DFT results

YRu2 [Fd-3m], (111) surface; DFT (PBE); vacuum work function 2.72 eV
Th3Sb [Pm-3m, No. 221], (111)-oriented surface; DFT (PBE); vacuum work function 3.44 eV
BaZrPt2 [Pmmn], (001) surface; r²SCAN+rVV10; vacuum work function 2.27 eV
Al4W2Ca [I4/mmm, No. 139], (101)-oriented surface; r2SCAN meta-GGA; vacuum work function 3.22 eV
ZrAsTe [Immm, No. 71], (011)-oriented surface; r²SCAN+rVV10; vacuum work function 5.08 eV
OsLa2 [Pnnm, No. 58], (110)-oriented surface; DFT (PBE); vacuum work function 2.60 eV
Fe2CuS6 [P21/c, No. 14], (100)-oriented surface, spin polarization neglected; r²SCAN+rVV10; vacuum work function 4.67 eV
CsCl-type BeNi, (210)-oriented surface, spin polarization neglected; DFT (PBE); vacuum work function 4.65 eV
PtAcSi [P4/nmm, No. 129], (001)-oriented surface; r²SCAN+rVV10; vacuum work function 2.71 eV
TlTh2C2Te2 [C2/m, No. 12], (001)-oriented surface; r²SCAN+rVV10; vacuum work function 3.58 eV
Ir2BaP2 [I4/mmm, No. 139], (001)-oriented surface; r2SCAN meta-GGA; vacuum work function 1.64 eV
TiAl3-type Pd3Ta, (001)-oriented surface; r²SCAN+rVV10; vacuum work function 4.32 eV
PdSr2As [Pmmn, No. 59], (001)-oriented surface; r2SCAN meta-GGA; vacuum work function 2.77 eV
PdPt2Si [I4/mcm, No. 140], (110)-oriented surface; r2SCAN meta-GGA; vacuum work function 4.88 eV
ThIrGe3 [Cmmm], (201) surface; r²SCAN+rVV10; vacuum work function 3.86 eV
La2ScMg [Fm-3m], (110) surface; DFT (PBE); vacuum work function 3.19 eV